First-principles data

HSE06 run on α-quartz silica, Ga interstitial, minimum-energy geometry along the jump path (remark: not checked against measurements) finished: relaxation volume at charge +1, Fermi level at the top of the valence band = 30.0 Å^3, V_rel (q = +1, EF = CBM) = 46.8 Å^3
DD-r2SCAN run on c-silicon, Cl interstitial, global-minimum configuration found for each charge state finished: relaxation volume at charge +1, Fermi level at the top of the valence band = 20.9 Å^3, V_rel (q = +1, EF = CBM) = 18.2 Å^3, dE_f/dε_∥ ((001) biaxial strain, tension positive, charge state +1, EF = E_VBM) = -164 meV/%, strain derivative of the defect formation energy for uniaxial stress along [110] (tensile strain positive), charge state +1, EF at the VBM, minimum over defect orientations = -156 meV/%, upper limit over orientations of the formation energy vs. tensile strain slope, uniaxial stress along [110], charge +1, Fermi energy at the valence band edge = 3 meV/%
r²SCAN run on zincite (zinc oxide), Ca–vacancy complex (Ca_{Zn}–V_{Zn}), minimum-energy geometry along the jump path (remark: a rival form or path lies close; not checked against measurements) finished: relaxation volume at charge -2, Fermi level at the top of the valence band = 5.6 Å^3, V_rel (q = -2, EF = CBM) = 2.3 Å^3
r²SCAN run on ruthenium monosilicide [Pm-3m, no. 221], H interstitial migration, highest-energy TS for 3D migration, H coordination: 3 Ru + 2 Si (remark: rough, from a coarse k-mesh) finished: trace of the relaxation volume tensor = 4.7 Å^3
r²SCAN run on monoclinic zirconia, H interstitial, global-minimum configuration found for each charge state (remark: not checked against measurements) finished: relaxation volume at charge +1, Fermi level at the top of the valence band = -0.6 Å^3, V_rel (q = +1, EF = CBM) = -0.5 Å^3, dE_f/dε_∥ ((001) biaxial strain, tension positive, charge state +1, EF = E_VBM) = -31 meV/%, dE^f/dε under [100] uniaxial tension, charge state +1, EF = EV = 29 meV/%
r²SCAN run on α-germanium, P interstitial, minimum-energy geometry along the jump path (remark: a rival form or path lies close; this method missed its lab check) finished: relaxation volume at charge +1, Fermi level at the top of the valence band = 27.0 Å^3, V_rel (q = +1, EF = CBM) = 34.5 Å^3
DD-r2SCAN run on wurtzite aluminum nitride, C–Ti complex (C_{N}–Ti_{Al}), global-minimum configuration found for each charge state (remark: not checked against measurements) finished: relaxation volume at charge +1, Fermi level at the top of the valence band = 5.9 Å^3, V_rel (q = +1, EF = CBM) = 12.9 Å^3, dE_f/dε_∥ ((001) biaxial strain, tension positive, charge state +1, EF = E_VBM) = -120 meV/%, dE^f/dε under [100] uniaxial tension, charge state +1, EF = EV = -43 meV/%
r²SCAN run on ZrN [Fm-3m], Cl trapped at a vacancy of Zr, Cl next to 6 N and 4 Zr (remark: rough, from a coarse k-mesh) finished: trace of the relaxation volume tensor = 7.9 Å^3
r²SCAN run on carbon [Fd-3m, no. 227], Co at a substitutional site, global-minimum configuration found for each charge state finished: relaxation volume at charge +1, Fermi level at the top of the valence band = 7.4 Å^3, V_rel (q = +1, EF = CBM) = 8.3 Å^3, dE_f/dε_∥ ((001) biaxial strain, tension positive, charge state +1, EF = E_VBM) = -374 meV/%, dE^f/dε under [110] uniaxial tension, charge state +1, EF = EV = -185 meV/%
r²SCAN run on L12 scandium trialuminide, Ag at the Sc position (remark: not checked against measurements) finished: trace of the relaxation volume tensor = 0.3 Å^3, dE_f/dε for biaxial strain in the (001) plane, tension positive = -3 meV/%, strain derivative of the defect formation energy under uniaxial tension along [100] = -1 meV/%
DD-r2SCAN run on 3C-silicon carbide, P–vacancy complex (P_{Si}–V_{C}), global-minimum configuration found for each charge state (remark: not checked against measurements) finished: V_rel (q = 0) = -1.9 Å^3, biaxial strain coefficient of the defect formation energy ((001) plane, tensile positive), lowest value over all orientations, charge state 0 = -6 meV/%, biaxial strain coefficient of the defect formation energy ((001) plane, tensile positive), highest value over all orientations, charge state 0 = 126 meV/%, lowest slope of formation energy vs. tensile strain among defect orientations, uniaxial stress along [110], charge 0 = -63 meV/%, highest slope of formation energy vs. tensile strain among defect orientations, uniaxial stress along [110], charge 0 = 197 meV/%
RPBE run on MnP-type NiSi [Pnma], W on Ni's site next to a vacancy of Ni, in the lowest form on its migration path (remark: a rival form or path lies close; not checked against measurements) finished: trace of the relaxation volume tensor = 4.0 Å^3
PBEsol run on hcp ruthenium, Al at a substitutional site (remark: this method missed its lab check) finished: trace of the relaxation volume tensor = 0.7 Å^3, dE_f/dε for biaxial strain in the (001) plane, tension positive = 11 meV/%, strain derivative of the defect formation energy under uniaxial tension along [100] = 4 meV/%
HSE06 run on HfO2 [Pca21], Ti on Hf's site next to a vacancy of O, in its lowest form at each charge (remark: not checked against measurements) finished: relaxation volume at charge -1, Fermi level at the top of the valence band = -2.4 Å^3, V_rel (q = -1, EF = CBM) = -3.8 Å^3
r²SCAN run on Os2Al3 [I4/mmm], interstitial O finished: relaxation volume in a 245-site supercell = 10.6 Å^3, separation between the defect atom and its nearest Al neighbour = 1.73 Å, Bader charge of the O defect atom = -1.73 e
r²SCAN run on niobium trialuminide [I4/mmm, no. 139], Nb vacancy, Strukturbericht D0_22 finished: relaxation volume in a 256-site supercell = -2.7 Å^3, separation between the vacancy center and the closest aluminum atom = 2.59 Å